DFT results

Q: What does hybrid DFT (HSE06) give for YTe (space group P-6m2)?
A: The formation enthalpy is -1.50 eV atom⁻¹.